Computed values

Compound, Symmetry, Case, Functional, Remark, Result
Cs5KAsI3, P21/c, -, r2SCAN, -, E_f -1.2 eV per atom
Cu2Ni3S4, P321, -, r2SCAN+rVV10, -, mass density 5.65 g cm⁻³; E_compound − E_competing phases 33 meV/atom; cohesive energy 4.30 eV per atom; DOS at EF 0.17 per eV per atom
FePd5Si3, #38, -, r2SCAN, -, site magnetic moment (max.) 2.04 Bohr magnetons; Js 0.18 T; Fermi-level spin polarization magnitude 31 %; ferromagnetic stabilization energy relative to the lowest competing magnetic order 7 meV per magnetic atom
YIrB, I41md, -, r2SCAN, -, magnetic moment 0.0 μB per atom
TiMn3RuP4, P21/m, -, r2SCAN+rVV10, -, site magnetic moment (max.) 3.25 Bohr magnetons; Js 0.00 T; Fermi-level spin polarization magnitude 0.00 %; ferromagnetic stabilization energy relative to the lowest competing magnetic order -82 meV per magnetic atom
CuF7OSn, #12, -, r2SCAN+rVV10, -, calculated bandgap 0.0 eV
Bi2NiHfO6, P21/m, -, r2SCAN+U+rVV10, -, site magnetic moment (max.) 1.71 Bohr magnetons; Js 0.00 T; ferromagnetic stabilization energy relative to the lowest competing magnetic order -16 meV per magnetic atom
CrSi2Ti, #65, -, r2SCAN, -, mass density 4.81 g cm⁻³; E_compound − E_competing phases 51 meV/atom; cohesive energy 4.87 eV per atom; DOS at EF 0.48 per eV per atom
HfNb3S2, #99, -, MS2, -, magnetic moment 0.0 μB per atom
Ba4FeMnO12Ta2, #131, -, r2SCAN, -, shear modulus G 89 GPa; elastic modulus (E) 225 GPa
La5Rh3Se2, #164, (10-12) surface plane, r2SCAN, -, surface formation energy 0.8 J/m^2
Tl10Sb9Te20, I4/m, -, HSE06, -, calculated bandgap 0.0 eV
Sn2VW, #51, -, r2SCAN, the magnetic order is undecided, site magnetic moment (max.) 1.52 Bohr magnetons; Js 0.00 T; Fermi-level spin polarization magnitude 0.00 %
BeCFSc, #186, (20-21) surface plane, r2SCAN, may be polar, surface formation energy 1.5 J/m^2
Ni2SiTa, #31, -, r2SCAN, -, E_f -0.6 eV per atom
Ba2MoO6Zr, #123, -, r2SCAN+U, -, mass density 6.51 g cm⁻³; E_compound − E_competing phases 5 meV/atom
tetragonal perovskite O3SrZr, -, -, r2SCAN, -, calculated bandgap 4.2 eV
Ag3NbS5Zr, #1, -, r2SCAN+rVV10, -, cell volume per atom 21 Å³ per atom
IrMnNiSnV4, #166, -, r2SCAN, -, E_f -0.3 eV per atom
Fe3MnO10P2, #2, -, r2SCAN+U, -, site magnetic moment (max.) 4.22 Bohr magnetons; Js 0.06 T; ferromagnetic stabilization energy relative to the lowest competing magnetic order -75.2 meV per magnetic atom
Mn4ScTa, #216, -, LDA, the magnetic order is undecided, site magnetic moment (max.) 0.49 Bohr magnetons; Js 0.29 T; Fermi-level spin polarization magnitude 20 %; ferromagnetic stabilization energy relative to the lowest competing magnetic order 4 meV per magnetic atom
Ba2HfNbTe6, P-1, -, r2SCAN, -, E_f -1.2 eV per atom
AlOs3Si2Zr3, #189, -, r2SCAN, -, K0 211 GPa
cubic perovskite O3PbTi, -, -, the RPA on two polymorphs, -, RPA correction to the energy difference E − E_start 0.0 meV/atom; RPA energy relative to the starting structure 0.0 meV/atom